[DFT-PBE] SnSiO₄ in No. 5: minimum first-shell distance around Si = 1.622 Å, longest Si bond length in the first coordination shell = 1.642 Å
[DFT-PBEsol] NbTi₃C₂Si₂ in No. 25, ε_biax = +1% in the (010) plane, all other strains zero (remark: doubtful): minimum first-shell distance around Si = 2.637 Å
[DFT-PBEsol] LuYNi₄Si₄ in No. 12: minimum first-shell distance around Si = 2.257 Å, longest Si bond length in the first coordination shell = 2.378 Å
[DFT-PBEsol] Ge₃Si₅ in No. 8: minimum first-shell distance around Si = 2.352 Å, longest Si bond length in the first coordination shell = 2.401 Å
[DFT-r2SCAN] Pt7PdGeSi7 in Pm: minimum first-shell distance around Si = 2.405 Å, longest Si bond length in the first coordination shell = 2.908 Å
[DFT-r2SCAN] Hf2ZrTiSi4 in Pm: minimum first-shell distance around Si = 2.429 Å, longest Si bond length in the first coordination shell = 2.905 Å
[DFT-PBEsol] Ru2CoNiSi8 in Cm: minimum first-shell distance around Si = 2.255 Å, longest Si bond length in the first coordination shell = 2.823 Å
[DFT-PBEsol] Co3NiSi8 in C2/m: minimum first-shell distance around Si = 2.286 Å, longest Si bond length in the first coordination shell = 2.336 Å
[DFT-PBEsol] SnGe₂Si₃N₈ in No. 12: minimum first-shell distance around Si = 1.772 Å, longest Si bond length in the first coordination shell = 1.967 Å
[DFT-PBEsol] Si in C2/m: minimum first-shell distance around Si = 2.318 Å, longest Si bond length in the first coordination shell = 2.410 Å
[DFT-r2SCAN] W2MoSi6 in C2/m: minimum first-shell distance around Si = 2.575 Å, longest Si bond length in the first coordination shell = 2.632 Å
[DFT-r2SCAN] Mg2GeSiO6 in Cc: minimum first-shell distance around Si = 1.607 Å, longest Si bond length in the first coordination shell = 1.667 Å
[DFT-PBE] HfNiGeSi in No. 6: minimum first-shell distance around Si = 2.314 Å, longest Si bond length in the first coordination shell = 2.433 Å
[DFT-PBE] GeSi₂N₄ in No. 6: minimum first-shell distance around Si = 1.733 Å, longest Si bond length in the first coordination shell = 1.780 Å
[DFT-PBE] CoNiSi₂ in No. 4: minimum first-shell distance around Si = 2.319 Å, longest Si bond length in the first coordination shell = 2.792 Å
[DFT-PBE] Ge3Si13 in Cm: minimum first-shell distance around Si = 2.363 Å, longest Si bond length in the first coordination shell = 2.426 Å
[DFT-PBEsol] SnSi₄C₂Ge₃ in No. 8: minimum first-shell distance around Si = 1.879 Å, longest Si bond length in the first coordination shell = 2.075 Å
[DFT-r2SCAN] Pt₃PdGe₂Si₂ in No. 6: minimum first-shell distance around Si = 2.395 Å, longest Si bond length in the first coordination shell = 2.616 Å
[DFT-PBE] Ti₂PtNiSi₄ in No. 6: minimum first-shell distance around Si = 2.382 Å, longest Si bond length in the first coordination shell = 2.959 Å
[DFT-PBE] ZrSi₂O₆ in No. 5: minimum first-shell distance around Si = 1.629 Å, longest Si bond length in the first coordination shell = 1.641 Å
[DFT-PBEsol] W₃Mo₂Si₁₀ in No. 12: minimum first-shell distance around Si = 2.578 Å, longest Si bond length in the first coordination shell = 2.625 Å
[DFT-PBEsol] GeSi₃C in No. 8: minimum first-shell distance around Si = 1.891 Å, longest Si bond length in the first coordination shell = 2.375 Å
[DFT-PBE] SnSi₃C₂Ge₂ in No. 8: minimum first-shell distance around Si = 1.883 Å, longest Si bond length in the first coordination shell = 2.080 Å
[DFT-PBEsol] WMoSi₄ in No. 3: minimum first-shell distance around Si = 2.548 Å, longest Si bond length in the first coordination shell = 2.676 Å
[DFT-PBE] RuNiGeSi in No. 6: minimum first-shell distance around Si = 2.335 Å, longest Si bond length in the first coordination shell = 2.729 Å
[DFT-r2SCAN] Si6Ge5C in Cm: minimum first-shell distance around Si = 1.970 Å, longest Si bond length in the first coordination shell = 2.351 Å
[DFT-PBEsol] silica in No. 9: minimum first-shell distance around Si = 1.612 Å, longest Si bond length in the first coordination shell = 1.621 Å
[DFT-PBEsol] Pt₄GeSi in No. 12: minimum first-shell distance around Si = 2.443 Å, longest Si bond length in the first coordination shell = 2.504 Å
[DFT-r2SCAN] Ru₂IrNiSi₈ in No. 10: minimum first-shell distance around Si = 2.327 Å, longest Si bond length in the first coordination shell = 2.971 Å
[DFT-PBEsol] NbMoPt4Si6 in Pm: minimum first-shell distance around Si = 2.393 Å, longest Si bond length in the first coordination shell = 2.726 Å
[DFT-PBE] ZrTi3Si4 in Pm: minimum first-shell distance around Si = 2.416 Å, longest Si bond length in the first coordination shell = 2.873 Å
[DFT-PBE] CoNiGeSi in No. 6: minimum first-shell distance around Si = 2.273 Å, longest Si bond length in the first coordination shell = 2.736 Å